1. Y₆GaTe₅ (space group C2/m), substitutional lanthanum on the yttrium site (site 1 of 2), 1 in 18: PBEsol substitution energy -0.23 eV
2. Ga₃AlN₃P (space group R3m), substitutional oxygen on the nitrogen site, 1 in 12: r2SCAN (remark: doubtful) substitution energy -2.36 eV
3. SrPd₄Si (space group Pmma), substitutional barium on the strontium site, 1 in 4: MS0 (remark: doubtful: it includes the strain energy of another functional's geometry) substitution energy 0.38 eV
4. Bi2Te3-type indium(III) telluride, substitutional selenium on the tellurium site (6-fold site), 1 in 21: rVV10 substitution energy -0.22 eV
5. Pd9Al2Bi (space group P4/mmm), Ag substituting for Pd (site 1 of 4), 1 in 36: PET-OMat-S (machine-learned potential) substitution energy 0.67 eV
6. Ti2Al2Hf2C5 (space group R-3m), Si substituting for C (5-fold site), 1 in 15: PBEsol (remark: doubtful: the cells may differ in a second way, such as a distortion that only some of them made, so their differences needn't come from the stated change) substitution energy 0.92 eV
7. Fe3Pd13 (space group Amm2), Ag substituting for Pd (site 3 of 7), 1 in 26: PBEsol substitution energy 0.20 eV
8. NbSi₄C₅ (space group P3m1), substitutional bismuth on the niobium site, 1 in 7: MACE-MPA-0 (machine-learned potential) substitution energy 3.17 eV
9. La₃CoBi (space group I4/mcm), substitutional arsenic on the bismuth site, 1 in 6: PET-OMat-S (machine-learned potential) (remark: doubtful) substitution energy 0.10 eV
10. Cs2TaBr2I4 (space group C2/m), K substituting for Cs, 1 in 8: PBEsol substitution energy 0.43 eV
11. MgZnGa₆ (space group P4/mmm), substitutional aluminum on the gallium site (next to 8 Ga, 2 Mg and 2 Zn), 1 in 24: HSE06 substitution energy 0.05 eV
12. La₅Ru₂Sn (space group Fmmm), substitutional yttrium on the lanthanum site (4-fold site), 1 in 20: PBEsol substitution energy -0.03 eV
13. ZnInPS (space group R3m), substitutional cadmium on the zinc site, 1 in 7: PBEsol substitution energy 0.10 eV
14. BaB2SnO6 (space group R-3), Nb substituting for Sn, 1 in 4: r2SCAN substitution energy -2.35 eV
15. Zr2NbSe6, As substituting for Se (next to 1 Nb and 2 Zr) in a sheet, 1 in 18: r2SCAN+D3(BJ)-ATM substitution energy 1.37 eV
16. Ta₆C₃N (space group R3), substitutional germanium on the carbon site (site 3 of 3), 1 in 12: PBEsol substitution energy 4.28 eV
17. Mn₃CoAl₄ (space group P4/mmm), substitutional germanium on the aluminum site (12-fold site), 1 in 16: PBEsol substitution energy 0.25 eV
18. MgCu2SiS4 (space group Pmn21), Mo substituting for Si, 1 in 4: TM (remark: doubtful: it includes the strain energy of another functional's geometry) substitution energy 1.92 eV
19. MgZn₇O₈ (space group R3m), substitutional tin on the zinc site (site 4 of 7), 1 in 21: r2SCAN substitution energy 1.97 eV
20. titanium disulfide (TiS₂) (space group I4₁/amd), substitutional palladium on the titanium site, 1 in 8: PET-MAD-S 1.6 (machine-learned potential) substitution energy 4.06 eV
21. Pb₅Sn₂Se₇ (space group P1̄), substitutional antimony on the tin site, 1 in 4: PET-OMat-S (machine-learned potential) substitution energy 0.73 eV
22. SrSn2 (space group P-3m1), Zn substituting for Sn, 1 in 18: r2SCAN+SOC (remark: doubtful: it includes the strain energy of another functional's geometry) substitution energy 0.43 eV
23. Hf₄TiCN₄ (space group I4/m), substitutional oxygen on the nitrogen site, 1 in 16: PBEsol substitution energy -1.28 eV
24. Cs₄Rb₂SbBi (space group P6̄m2), substitutional barium on the cesium site (next to 1 Bi, 4 Cs, 3 Rb and 3 Sb), 1 in 16: PBEsol substitution energy -0.10 eV